Formula & Functional & Al-C distance in the transition state (breaking bond) [Å] & Magnitude of the transition state's imaginary frequency (rigid slab) [cm-1] & Net Bader charge on the adsorbate in the transition state [e] & Zero-point correction to the forward barrier [eV] \\
\hline
the reaction Al(CH3CH(CH2)CH3)I* → AlI* + CH3CH(CH2)CH3* on Al/Cu-terminated θ-CuAl2(101) & rev-vdW-DF2 & 2.60 & 101 & -0.13 & -0.03 \\